First-principles data

Ge5Si7 [P3m1, trigonal] was studied in PW91, where its m_e* equals 0.24 mₑ.

Mg2TiGeO6 [R3, rhombohedral] (ε_[0001] = -1.6%, uniaxial) was studied in SCAN, where its m_e* equals 1.52 mₑ.

Within LDA, ordered Ge0.5Si0.5O2 [P2_1, monoclinic] is found to have a m_e* of 0.54 mₑ.

Within PBEsol, Cd2ZnSe3 [P3m1, trigonal] (-1.5% isotropic strain within the (11-20) plane) is found to have a m_e* of 0.07 mₑ.

Within r²SCAN, TaNbO5 [Pmc21] is found to have a m_e* of 0.69 mₑ.

ScBiO3 [R3c, rhombohedral] was studied in PBE, where its m_e* equals 0.69 mₑ.

Within r²SCAN, In2O3 [Pbca] (+1.5% shear strain between [100] and [001]) is found to have a m_e* of 0.18 mₑ. In the lab, unstrained In2O3 (Ia-3) shows an electron mass of 0.3 m_e (density-of-states).

MgCaO2 [R-3m, rhombohedral] (+2% isotropic strain within the (11-20) plane) was studied in GLLB-SC, where its m_e* equals 0.43 mₑ.

CaSnZr2O6 [P4/mmm, tetragonal] was studied in WC, where its m_e* equals 0.70 mₑ.

Within PBE, SnWO5 [I4mm, tetragonal] is found to have a m_e* of 1.00 mₑ.

Within LDA, a sheet of GeSnS2Se2 (+1.2% uniaxial strain along a shortest lattice vector) is found to have a m_e* of 0.33 mₑ.

Within MS2, ordered In0.5Ga0.25Al0.25N [P3m1, trigonal] (-0.5% isotropic strain within the (0001) plane) is found to have a m_e* of 0.09 mₑ.

Within PBE+D3(BJ), ordered ZnS0.2Se0.4Te0.4 [R3m, rhombohedral] (ε_[11-20] = +2.4%, uniaxial) (remark: doubtful: the gap is so narrow that the bands may be inverted) is found to have a m_e* of 0.08 mₑ.

Within PBE, LaBeSbO [P4/nmm, tetragonal] is found to have a m_e* of 0.36 mₑ.

Within r²SCAN, PbAl2ZrO6 [R32, rhombohedral] is found to have a m_e* of 1.34 mₑ.

In3GaAl2N6 [Cm, monoclinic] was studied in rev-vdW-DF2, where its m_e* equals 0.14 mₑ.

Within r²SCAN, ordered Hf0.25Zr0.75O2 [C222, orthorhombic] (+2.25% equibiaxial strain in (001), other strain components zero) is found to have a m_e* of 0.71 mₑ.

ordered In0.75Ga0.25Se0.75S0.25 [P3m1, trigonal] was studied in PBE, where its m_e* equals 0.09 mₑ.

ordered Sc0.5Al0.5N [P3m1, trigonal] (at 20 gigapascals) was studied in PBEsol, where its m_e* equals 0.47 mₑ.

ZnSnN2 [R-3m, rhombohedral] was studied in LDA, where its m_e* equals 0.31 mₑ.

Within LDA, ordered Hf0.5Zr0.5NiSn [R3m, rhombohedral] (ε_[0001] = -1%, uniaxial) is found to have a m_e* of 0.51 mₑ.

ZnSiN2 [P3m1, trigonal] was studied in PBEsol, where its m_e* equals 0.25 mₑ.

ZrGeO4 [Cmmm] was studied in PBE, where its m_e* equals 0.35 mₑ.

GeTiO4 [F-43m, cubic] (in the GeSiO4 lattice) was studied in r²SCAN, where its m_e* equals 0.71 mₑ.